First-principles data

At the r2SCAN+D3(BJ) level, Tc2CaO8 (P-3m1) (remark: doubtful) shows a hole mass (harmonic mean over directions) of 3.192 m_e.
According to PBEsol, PbAg2Se2 (P-3m1) (remark: doubtful: the gap is so narrow that the bands may be inverted) has a hole mass (harmonic mean over directions) of 0.682 m_e.
According to PBEsol, CdBeSe2 (Pmn2_1) (remark: doubtful) has a hole mass (harmonic mean over directions) of 0.711 m_e.
At the PBEsol level, CsRbCdCa2O4 (Cm) (remark: doubtful) shows a hole mass (harmonic mean over directions) of 2.222 m_e.
According to OFR2, AlIn3P2Sb2 (Cm) has a hole mass (harmonic mean over directions) of 0.101 m_e.
According to MS1, AuAlSrS3 (Cmcm) has a hole mass (harmonic mean over directions) of 0.873 m_e.
According to r2SCAN, Al2GaIn3P2As4 (P1) has a hole mass (harmonic mean over directions) of 0.201 m_e, a highest zone-centre vibration of the computed cell of 422.3 cm⁻¹ and an energy of mixing from Ga2AlPAs2 and In2AlPAs2 in the Cm structure of 4.905 meV/atom.
According to rVV10, AlInS2 (Cm) has a hole mass (harmonic mean over directions) of 0.428 m_e, a shear modulus (Hill average) of 14.16 GPa, a Young's modulus (Hill average) of 35.84 GPa, a Poisson's ratio (Hill average) of 0.265 and a longitudinal speed of sound in a polycrystal of 3.608 km/s.
At the r2SCAN+D3(BJ) level, Hf4PtS6Se4 (P3m1) shows a hole mass (harmonic mean over directions) of 1.960 m_e.
At the vdW-DF2 level, Lu4TeS5 (Pm) (remark: doubtful) shows a hole mass (harmonic mean over directions) of 0.658 m_e.
At the LDA level, PbRhZrLi (F-43m) shows a hole mass (harmonic mean over directions) of 0.920 m_e, a shear modulus (Hill average) of 60.94 GPa, a Young's modulus (Hill average) of 159.2 GPa, an elastic constant C11 of 189.9 GPa and an elastic constant C12 of 110.7 GPa.
According to r2SCAN, BiScSr2O6 (I4/m) (remark: doubtful) has a hole mass (harmonic mean over directions) of 2.264 m_e.
According to LDA, PtSnS4 (P-3m1) has a hole mass (harmonic mean over directions) of 1.179 m_e.
At the r2SCAN level, SrHN (Cmcm) shows a hole mass (harmonic mean over directions) of 0.611 m_e.
At the MGGAC level, Te2P2Se (R-3m) shows a hole mass (harmonic mean over directions) of 0.223 m_e.
At the rSCAN level, SrRaSTe (R3m) shows a hole mass (harmonic mean over directions) of 0.523 m_e.
According to HLE16, BiLuAgLiTe4 (P2/m) has a hole mass (harmonic mean over directions) of 0.264 m_e.
According to WC, GdSH (P6_3/mmc) has a hole mass (harmonic mean over directions) of 0.151 m_e and a largest spin moment on one atom of 6.945 μB.
According to AM05+U, CdZn2S3 (I-4m2) (+1.5% biaxial strain in the (001) plane) has a hole mass (harmonic mean over directions) of 0.391 m_e.
At the PBEsol level, LiYSTe (P3m1) shows a hole mass (harmonic mean over directions) of 0.358 m_e, a shear modulus (Hill average) of 15.13 GPa, a Young's modulus (Hill average) of 40.46 GPa, an elastic constant C11 of 82.19 GPa and an elastic constant C12 of 28.95 GPa.
At the AM05 level, Sr2InBiO6 (C2/m) (remark: doubtful) shows a hole mass (harmonic mean over directions) of 1.923 m_e.
According to r2SCAN, Al3GaAs3Sb (R3m) has a hole mass (harmonic mean over directions) of 0.204 m_e.
According to r2SCAN, PbCs2F2Cl2 (I4/mmm) has a hole mass (harmonic mean over directions) of 0.726 m_e.
At the HSE12 level, Zn4CdSTe4 (Imm2) shows a hole mass (harmonic mean over directions) of 0.279 m_e.
At the r2SCAN level, Hg2Zn2SSeTe2 (Cmm2) (remark: doubtful: the gap is so narrow that the bands may be inverted) shows a hole mass (harmonic mean over directions) of 0.074 m_e.
At the r2SCAN level, Sb4Te4SeS (P2/m) (remark: doubtful: the gap is so narrow that the bands may be inverted) shows a hole mass (harmonic mean over directions) of 0.093 m_e.
According to r2SCAN, PtCaBaO3 (C2/m) has a hole mass (harmonic mean over directions) of 1.669 m_e.
According to r2SCAN, Al5P3O3 (Pmm2) has a hole mass (harmonic mean over directions) of 0.420 m_e.
According to HSE06+D3(BJ), Ga4BrCl3 (Cm) (remark: doubtful: it relaxed to a cell whose proportions differ from the given one's by over 8%) has a hole mass (harmonic mean over directions) of 0.245 m_e and an energy of mixing from GaCl and GaBr in the Cmcm structure of 2.030 meV/atom.
At the r2SCAN level, Sr2SeF2 (I4/mmm) (remark: doubtful) shows a hole mass (harmonic mean over directions) of 0.887 m_e.
According to r2SCAN, CaBa2Cl6 (P-62m) has a hole mass (harmonic mean over directions) of 1.254 m_e.
At the r2SCAN level, K4NaCsI6 (C2/m) shows a hole mass (harmonic mean over directions) of 1.234 m_e, a shear modulus (Hill average) of 6.17 GPa, a Young's modulus (Hill average) of 15.77 GPa, a highest zone-centre vibration of the computed cell of 132.1 cm⁻¹, an energy of mixing from NaK2I3 and CsK2I3 in the P-3m1 structure of 15.14 meV/atom and a Poisson's ratio (Hill average) of 0.279.